DFT results

We ran r²SCAN on SbNbO₄ [I4₁/a] and found that its ΔEf is -2.14 eV per atom.

We ran LDA on CaWO4 [I41/a] (+0.75% biaxial strain in the (001) plane) and found that its E_strain is 0.732 meV/atom and its half-trace of the in-plane stress tensor (compression negative) is 1.567 GPa.

When W2RhAg [I4/mmm] is calculated with MACE-MPA-0 (machine-learned potential), the bulk modulus K is 267 GPa.

We ran PBEsol0+SOC on Cd2Hg3STe4 [Cm] and found that its calculated direct gap Eg,dir is 0.720 eV.